Simulation summary

Crystal & Case & Method & Remark & Closest H(ads)–Ir(surf) contact [Å] \\
\hline
atomic H adsorbed on Si-terminated IrSi(011) (axes b < a < c) precovered with 10.2 F per nm² & periodic surface cell of 1.57 square nanometres & rev-vdW-DF2 & the surface itself rearranges; the layer rearranges into a lower form than its reference; an adsorbed state may be short-lived; the layer has a lower arrangement that the search missed; the search may have missed a lower arrangement of the layer; may include a further rebuilding of the surface & 1.59 \\